Computed values

pyridine adsorbed on diamond(100)-(2×1), with one H on each dimer atom, coverage 0.99 × 10¹⁴ cm⁻², molecular state by r2SCAN+rVV10 -> shortest non-bonded adsorbate N to surface H distance 2.74 Å
pyridine adsorbed on α-cristobalite SiO2(101) with 4.9 Si-CH3 per nm², coverage 0.61 × 10¹⁴ cm⁻², molecular state by r2SCAN+rVV10 -> shortest non-bonded adsorbate N to surface H distance 2.47 Å